Task: estimate the PBE0-D3(BJ) result for gaseous [Al(vinyl)3]2.
Answer: shortest Al–C bond distance between the central atom and a ligand 1.957 Å, d_max(Al-C), center to ligand 2.125 Å, IAO net atomic charge on the central aluminum atom 0.97 e, net Bader charge on the Al center 2.34 e and through-space distance between the two central atoms 2.613 Å

Task: estimate the PBE0-D3(BJ) result for gaseous Al(MeCp)(CH3)2.
Answer: shortest center-to-ligand Al-C bond length 1.975 Å, longest center-to-ligand Al-C distance 2.346 Å, Knizia IAO charge on the central Al atom 1.16 e and net Bader charge on the Al center 2.33 e

Q: What does ωB97X-D3(BJ) give for gaseous AlMe(O2CH)⁻ (singlet, rearranged, anion of: (formato)(methyl)aluminium)?
A: The closest Al-C distance is 2.028 Å and the closest Al-O distance is 1.875 Å.

Q: What does PBE0-D3(BJ) give for gaseous [AlEt3]2?
A: The shortest Al–C bond distance between the central atom and a ligand is 1.967 Å, the d_max(Al-C), center to ligand is 2.164 Å, the IAO net atomic charge on the central aluminum atom is 1.01 e, the net Bader charge on the Al center is 2.32 e and the through-space distance between the two central atoms is 2.538 Å.

Q: What does PBE0-D3(BJ) give for gaseous AlMe2(tBu)?
A: The shortest Al–C bond distance between the central atom and a ligand is 1.959 Å, the d_max(Al-C), center to ligand is 1.984 Å, the IAO net atomic charge on the central aluminum atom is 1.14 e and the net Bader charge on the Al center is 2.28 e.

Task: estimate the ωB97X-D3(BJ) result for gaseous AlMe3(thf)⁺ (doublet, cation of: trimethyl(tetrahydrofuran)aluminium).
Answer: smallest aluminum–carbon internuclear separation (central atom to ligand) 1.933 Å, maximum centre-to-ligand Al–C distance 2.354 Å, R_Al–O 1.861 Å, smallest C–Al–C bond angle 99 deg, widest angle at aluminum between two Al–C bonds 136 deg and smallest C–Al–O bond angle 98 deg